Calculated properties

Within GGA-PBEsol, orthorhombic Cu2InSn in #26 is found to have a lattice constant a of 4.067 Å, a lattice constant b of 5.230 Å, a lattice constant c of 6.548 Å, a density of 8.598 g/cm³, a mean distance to the nearest neighbour of 2.597 Å and a mean distance from Sn to its 7 nearest neighbours of 2.773 Å. trigonal Ru2Co5Cu5 in #156 was studied in GGA-PBEsol, where its lattice constant a equals 2.543 Å and its lattice constant c equals 24.42 Å.